First-principles data

Calculations on MoCl5 adsorbed on a full inhibitor layer of pyridine (bound by pyridine → C5H4N* + ½ H2; 5.2 per nm²), less one molecule per cell, on bare cubic-phase TaN(100) with a distortion (1.54 nm² cell) with r2SCAN+rVV10 (remark: the adsorbed precursor is ionized, so this holds only at about one per cell; the ideal slab's distortion is peculiar to this cell) yield a closest approach of the molecule's Mo to any inhibitor H atom of 2.88 Å, a Δz of the precursor's Mo from the undisturbed layer's top heavy atom, positive above it of 3.2 Å and a Bader net charge of the adsorbate of -0.89 e. With r2SCAN+rVV10, we obtain for MoCl5 adsorbed on a full inhibitor layer of butanethiol (bound by BuSH → C4H9S* + ½ H2; 5.0 per nm²) on Mo(110) surface covered by half a monolayer of oxygen on triply coordinated sites in a (2×1) pattern (1.82 nm² cell) (remark: the adsorbed precursor is ionized, so this holds only at about one per cell) a closest approach of the molecule's Mo to any inhibitor H atom of 3.11 Å, a Δz of the precursor's Mo from the undisturbed layer's top heavy atom, positive above it of 1.5 Å and a Bader net charge of the adsorbate of -0.70 e.